{"compound": "ScPdZn4", "space_group": "F-43m", "system": "neutral Pd vacancy, 24-atom cell", "method": "HSE06", "DOS within ~0.4 eV of E_F [states/eV per atom]": 0.412}
{"compound": "SrCuCrAs2", "space_group": "I-4m2", "system": "(100) surface, 4.0 Å film", "method": "r2SCAN+rVV10", "remark": "doubtful: it includes the strain energy of another functional's geometry", "surface energy [J m-2]": 0.90}
{"compound": "Ag1 Ca5", "space_group": "No. 123", "system": "(110) slab, 10.6 Å slab", "method": "HISS", "theoretical bandgap energy [eV]": 0.00}
{"compound": "Au2 Pd3 Sr1", "space_group": "No. 191", "system": "Sr_i^0, supercell of 36 atoms", "method": "r2SCAN", "maximum atomic displacement in the host lattice [Å]": 1.386}
{"compound": "Ag7 Rh1", "space_group": "No. 225", "method": "HSE06", "B_0 [GPa]": 104}
{"compound": "Ge11Si", "space_group": "R3", "system": "neutral Si interstitial, 48-atom cell, Si-rich", "method": "r2SCAN+SOC", "remark": "doubtful: it includes the strain energy of another functional's geometry", "energy of formation [eV]": 4.09}
{"compound": "Sc4InAl2N7", "space_group": "Cm", "system": "neutral In-on-Al antisite (site 2 of 2), 42-atom cell", "method": "r2SCAN", "theoretical largest spacing between adjacent energy levels near the Fermi level [eV]": 1.451, "theoretical gap between the highest occupied and lowest unoccupied levels [eV]": 1.451}
{"compound": "Ge1 P2 Se3 Y6", "space_group": "No. 2", "method": "r2SCAN", "unit-cell edge length a [Å]": 4.064, "b [Å]": 8.188, "cell length c [Å]": 9.138}
{"compound": "MgCdZn2O4", "space_group": "P-42m", "system": "neutral Cd-on-Zn antisite, 32-atom cell, from the pure elements", "method": "r2SCAN", "energy of formation [eV]": 0.97}
{"compound": "BaSn2Te3", "space_group": "P-1", "method": "PBEsol", "cell volume per atom [Å^3/atom]": 35.0}
{"compound": "Ca1 Ga3 Zn1", "space_group": "No. 119", "method": "r2SCAN+D4", "DOS within ~0.2 eV of E_F [states/eV per atom]": 0.189}
{"compound": "Hf5CuSb3", "space_group": "P63/mcm", "system": "neutral Hf vacancy (7-fold site), 36-atom cell", "method": "r2SCAN", "average outward displacement of the defect's nearest neighbors [Å]": -0.154, "maximum atomic displacement in the host lattice [Å]": 0.281}
{"compound": "Ag2 F4 Pd1", "space_group": "No. 14", "system": "(010) slab, 8.7 Å slab", "method": "PBEsol", "ionization potential [eV]": 5.96}
{"compound": "platinum dinitride (PtN2)", "system": "film with its surfaces parallel to the (001) planes, ≈12-Å-thick layer", "method": "r2SCAN", "work function Φ [eV]": 4.94}
{"compound": "Bi1 O8 Sb1 Y2", "space_group": "No. 65", "method": "r2SCAN", "theoretical bandgap energy [eV]": 0.92}
{"compound": "Ti12C3ON2", "space_group": "Cmm2", "method": "HSE12s", "DOS within ~0.4 eV of E_F [states/eV per atom]": 0.372}
{"compound": "Ca2 Pd1", "space_group": "No. 157", "system": "Zn_Pd (site 2 of 2), site fraction 1/9", "method": "r2SCAN", "energy of substitution [eV]": 1.06}
{"compound": "Y3BiO6", "space_group": "R-3", "system": "As substituting for Bi (site 2 of 2), 1 in 4", "method": "HSE06", "unit-cell edge length a [Å]": 9.614, "cell length c [Å]": 11.49, "mean dopant–neighbour distance over the 6 closest atoms [Å]": 2.344, "atomic volume change ΔΩ/Ω_0 [%]": -1.072}
{"compound": "Al3 Ga1 In2 N6", "space_group": "No. 6", "method": "PBEsol", "B_0 [GPa]": 174}
{"compound": "Mo2 Rh1 Ta3", "space_group": "No. 123", "system": "W_Mo, site fraction 1/8", "method": "SOGGA", "energy of substitution [eV]": 0.24}
{"compound": "ordered Ge0.5Si0.5O2", "space_group": "No. 47", "method": "PBEsol", "cell volume per atom [Å^3/atom]": 8.7}
{"compound": "Cr5P4", "space_group": "I4/m", "system": "Fe substituting for Cr (12-fold site), 1 in 15", "method": "PBEsol", "DOS within ~0.4 eV of E_F [states/eV per atom]": 0.625, "spin polarization P close to the Fermi level [%]": -7.70, "net spin magnetic moment per cell [μ_B]": 0.785, "maximum atom-resolved spin moment [μ_B]": 1.534}
{"compound": "Hf1 O8 Si1 Ti2", "space_group": "No. 3", "system": "V_Ti^0 (site 1 of 2), 24-atom supercell, referenced to the pure elements", "method": "PBEsol", "energy of formation [eV]": 14.65}
{"compound": "Mo2 N4 Ta1 W1", "space_group": "No. 5", "system": "V_N^0 (next to 3 Mo, 1 Ta and 2 W), supercell of 24 atoms", "method": "r2SCAN", "DOS within ~0.4 eV of E_F [states/eV per atom]": 0.376}
{"compound": "Al2 Ni1 Pd1", "space_group": "No. 4", "method": "PBEsol", "DOS within ~0.4 eV of E_F [states/eV per atom]": 0.339, "ΔE_mix vs. P213 PdAl and P213 NiAl [meV atom⁻¹]": 28.37}
{"compound": "magnesium zirconium trioxide (MgZrO3)", "space_group": "No. 148", "system": "(11-20) slab, 8.0 Å slab", "method": "HSE06", "EA [eV]": 2.31}
{"compound": "F6 Ti1 Y1", "space_group": "No. 225", "system": "(001) slab, 8.2 Å slab", "method": "HSE06", "EA [eV]": 2.70}
{"compound": "As1 Sb3 Te3", "space_group": "No. 12", "system": "V_Te^0 (site 2 of 3), supercell of 42 atoms", "method": "optPBE-vdW", "DOS within ~0.4 eV of E_F [states/eV per atom]": 0.264}
{"compound": "Fe1 Hf1 Ni1 Zr5", "space_group": "No. 42", "method": "PBEsol", "DOS within ~0.4 eV of E_F [states/eV per atom]": 1.065, "spin polarization P close to the Fermi level [%]": -2.17, "maximum atom-resolved spin moment [μ_B]": 0.450, "ΔE_mix vs. I4/mmm Hf6FeNi and I4/mmm Zr6FeNi [meV atom⁻¹]": 8.866}
{"compound": "ordered Na0.75Li0.25TiIrSn", "space_group": "No. 215", "method": "SCAN+rVV10", "m_e* [m0]": 0.75}
{"compound": "Ba2HgSb2", "space_group": "Cmc21", "system": "(100) surface, 9.7 Å film", "method": "PET-OMat-S (machine-learned potential)", "surface energy [J m-2]": 0.44}
{"compound": "TbRuGa3", "space_group": "Pm-3m", "method": "r2SCAN", "maximum atom-resolved spin moment [μ_B]": 6.026}